First-principles data

a (01-11)-oriented trigonal TaTiN surface in P3m1 was studied in RPBE, where its adsorption energy of O by RPBE equals -2.99 eV, its adsorption energy of CO by RPBE equals -2.35 eV and its adsorption energy of O less that of CO by RPBE equals -0.64 eV.
Within r²SCAN, the Va(Cu)^{0} defect in wurtzite-stannite SnMgCu2S4 (under copper-rich conditions) is found to have a formation energy of 0.74 eV.